Computed values

orthorhombic tridymite (silicon(IV) oxide) (C222_1, #20), under uniaxial strain of -4.5% in the [010] direction by PET-OMAD-S (machine-learned potential) → energy relative to the unstrained cell 5.428 meV/atom, uniaxial stress, positive in tension -2.478 GPa
CoPtPd2Si4 (Pm, #6) by WC (remark: doubtful: it includes the strain energy of another functional's geometry) → energy of formation -0.63 eV/atom